First-principles data

Q: What does RPBE give for the Σ11 (7 7 10)/(1 1 14)[1-10] asymmetric tilt grain boundary in bcc Ta (remark: the same calculation in r2SCAN missed its lab check; a lower structure may exist; may depend on the cell's size)?
A: The grain boundary energy is 1.273 J/m².

Q: What does RPBE give for the Σ13 (320)[001] symmetric tilt grain boundary in fcc Ir (remark: the same calculation in r2SCAN missed its lab check)?
A: The grain boundary energy is 1.771 J/m².

Q: What does DFT (PBEsol) give for the Σ37 (750)[001] symmetric tilt grain boundary in fcc Cu (remark: the same calculation in r2SCAN missed its lab check)?
A: The grain boundary energy is 0.809 J/m².

Task: estimate the r2SCAN meta-GGA result for the (321) twin boundary in θ-CuAl2 (remark: not checked against measurements; may include another fault beside the boundary).
Answer: grain boundary energy 0.424 J/m² and excess volume per area 0.03 Å

Task: estimate the r2SCAN meta-GGA result for the asymmetric 35.4° grain boundary (1 -4 1)/(-11 -4 5) (Σ27) in fcc Ag (remark: not checked against measurements).
Answer: grain boundary energy 0.59 J/m²

Q: What does DFT (PBEsol) give for the Σ3 [11̄0] asymmetric tilt grain boundary joining the (551̄) and (117) planes in rocksalt ZrN (remark: not checked against measurements; a lower structure may exist)?
A: The grain boundary energy is 1.769 J/m².

Task: estimate the DFT (PBEsol) result for the (503)[010] symmetric tilt grain boundary in β-Sn (remark: the same calculation in r2SCAN missed its lab check; may depend on the cell's size; the boundary is a wide layer; sensitive to the k-points).
Answer: grain boundary energy 0.234 J/m²

Task: estimate the r2SCAN meta-GGA result for the Σ9 (221)[1-10] symmetric tilt grain boundary in CsCl-type NiAl (remark: not checked against measurements; a lower structure may exist).
Answer: grain boundary energy 1.198 J/m² and excess volume per area 0.50 Å

Task: estimate the r2SCAN meta-GGA result for the Σ3 (110) twist grain boundary in rock-salt HfN (remark: not checked against measurements).
Answer: grain boundary energy 1.790 J/m² and excess volume per area 0.95 Å

Task: estimate the DFT (PBEsol) result for the asymmetric 52.2° grain boundary (3 -4 0)/(2 -11 10) (Σ75) in CsCl-type OsAl (remark: not checked against measurements).
Answer: grain boundary energy 1.6 J/m²

Q: What does DFT (PBEsol) give for the Σ9 (771)/(-5-57)[1-10] asymmetric tilt grain boundary in fcc Rh (remark: the same calculation in r2SCAN missed its lab check)?
A: The grain boundary energy is 1.437 J/m².

Q: What does r2SCAN meta-GGA give for the (303̄4) twin interface in WC-type MoP (remark: not checked against measurements)?
A: The grain boundary energy is 1.488 J/m² and the excess volume per area is 0.18 Å.

Task: estimate the DFT (PBEsol) result for the Σ51 (551)[1-10] symmetric tilt grain boundary in fcc Au (remark: the same calculation in r2SCAN missed its lab check; a lower structure may exist).
Answer: grain boundary energy 0.436 J/m²

Task: estimate the r2SCAN meta-GGA result for the MgO (B1) Σ17[001](410) STGB (remark: not checked against measurements).
Answer: grain boundary energy 1.730 J/m² and excess volume per area 1.25 Å

Q: What does RPBE give for the Σ7 (321)[-111] symmetric tilt grain boundary in fluorite CoSi2 (remark: not checked against measurements; may include another fault beside the boundary; a lower structure may exist)?
A: The grain boundary energy is 1.052 J/m².

Q: What does r2SCAN meta-GGA give for the Σ9 (221)[1-10] symmetric tilt grain boundary in CsCl-type RhAl (remark: not checked against measurements)?
A: The grain boundary energy is 1.575 J/m² and the excess volume per area is 0.45 Å.